Simulation summary

r²SCAN+rVV10//rev-vdW-DF2 run on elementary step CH₃N(C)CHCH(O)N(CH)CH₃* + * → CH₃N(C)CH(O)CHN(C)CH₃* + H* on Co(0001) (remark: not checked against measurements; its magnetic state may differ from rev-vdW-DF2's) finished: ΔrE for separately adsorbed species = -0.50 eV
HSE06 + transition-state theory with r²SCAN prefactors run on O-site vacancy in amorphous quaternary In–Ga–Zn–O, In:Ga:Zn = 1:1:4, mean value over samples (remark: a learned potential made the glass; not checked against measurements) finished: log10 D (cm²/s) at 100 °C, q = +2 = -21.8, log10 D (cm²/s) at 200 °C, q = +2 = -17.4, log10 D (cm²/s) at 300 °C, q = +2 = -14.5, log10 D (cm²/s) at 400 °C, q = +2 = -12.5
r²SCAN run on cubic Al₂Au (Fm3̄m), Au on the Al site finished: Ω_rel (supercell size: 192 sites) = 4.3 Å3, minimum interatomic distance between the defect atom and Au = 2.77 Å, net atomic charge of the Au defect atom from Bader analysis = -0.73 e
r²SCAN ΔSCF on r²SCAN+rVV10 geometries run on bare (010) surface of NiSi (space group Pnma, b < a and b < c), Cl atom (bonded to Si of the surface) of reacted SiH3Cl (split into SiH3 (on Ni and Si) and Cl (on Si)), 0.89 nm⁻² coverage (remark: not checked against measurements; the thin slab distorts; the surface is metastable, as it has a lower form; other products may be lower) finished: Cl 2p3/2 core-level shift (CLS) from Cl bound to Si in gas-phase SiH₃Cl after conversion to the vacuum scale by adding the adsorbate-free surface's work function = -2.78 eV, Cl 2p3/2 initial-state shift vs. Si-bound Cl in SiH₃Cl(g), adsorbate-free surface work function added = 0.19 eV, final-state relaxation contribution to the Cl 2p3/2 chemical shift from chlorine bonded to silicon in the free SiH₃Cl molecule, vacuum-referenced by adding the adsorbate-free surface's work function = -2.97 eV
HSE run on alpha-Al₂O₃, Zr-on-Al substitution, lowest-energy configuration for each charge state (remark: not checked against measurements) finished: minimum eigenvalue of the elastic dipole tensor P(q = +1), electron chemical potential at the VBM (positive for a defect that expands the host) = 15.5 eV, intermediate principal double-force moment of the defect (elastic dipole, positive = expansive), charge +1, Fermi level at the top of the valence band = 15.5 eV, most positive principal value of the elastic dipole tensor for charge state +1, Fermi level pinned at the VBM (positive for an expansive defect) = 18.8 eV
r²SCAN ΔSCF on r²SCAN+rVV10 geometries run on α-cristobalite SiO2(101) with 4.9 single silanols per nm², Al atom (in C2H6Al; bonded to 2 C, and to O of the surface) of the adsorbed product of the step O-SiMe3* + Al2Me6 → O-Al2Me5* + SiMe4 (earlier: SiMe3(NMe2) binds at O-H and loses NMe2 as HNMe2), coverage 0.61 per nm² (remark: not checked against measurements; the product may have lower forms) finished: core-level Al 2p3/2 binding-energy shift (relative to Al bonded to 4 C in gaseous Al2Me6) = -0.08 eV, initial-state part of the Al 2p3/2 shift (relative to Al bonded to 4 C in gaseous Al2Me6) = 0.39 eV, final-state (screening) part of the Al 2p3/2 shift (relative to Al bonded to 4 C in gaseous Al2Me6) = -0.47 eV
r²SCAN on r²SCAN+rVV10 geometries run on clean RuAl(110) surface, Cl atom (bonded to Si, and to Ru of the surface; one of 2 alike) of intact adsorbed SiMe2Cl2, 1.00 nm⁻² coverage (remark: at best metastable, as a reacted form is lower) finished: Bader atomic charge q(Cl) in the electronic ground state = -0.76 e, Bader charge of Cl with the core hole (hole charge included) = -0.14 e, gain in QTAIM electron population of the adsorbate due to the core hole (exaggerates the charge transfer) = 0.42
CCSD(T)//ωB97X-D3(BJ) run on gas-phase dissociative electron attachment e⁻ + StBu → (CH3)2CS + CH3⁻, parent molecule: tert-butanethiyl radical (remark: not checked against measurements) finished: thermochemical threshold Eth(0 K) = 1.29 eV